Computed values

HS–Si–Si(CH2)–CH3 dimers at +2% strain by DFT (PBE) => strain and crowding energy 1.17 eV per dimer, ionisation energy 4.25 eV
KNaHgO2 (potassium sodium mercury oxide) (space group P4/nmm) by r2SCAN meta-GGA => formation energy -1.18 eV/atom
Cr(III) impurity center in a Cs2KAlBr6 host by our DFT code and PySCF (periodic CASCI) => ²E level 1.655 eV, Stokes shift of ⁴T2 0.282 eV, emission energy 1.004 eV
1.4 µm of Al4As3Sb, doped to 3e16 cm⁻³ by VASP (mBJ) (remark: an upper limit) => log10 of the tunnelling current at breakdown -20 A/cm²